Computed values

crystal & system & theory & F-H distance (breaking bond) [angstrom] & MBO of the breaking F–H bond & length of the developing rhodium–fluorine bond [angstrom] & forming-bond Rh-F Mayer BO & length of the developing rhodium–hydrogen bond [angstrom] & forming-bond Rh-H Mayer BO \\
\hline
transition state of the gas-phase oxidative addition RhCp + HF → RhHCpF & along the triplet reaction coordinate & ωB97X-D3(BJ) & 1.41 & 0.27 & 2.08 & 0.46 & 1.56 & 0.64 \\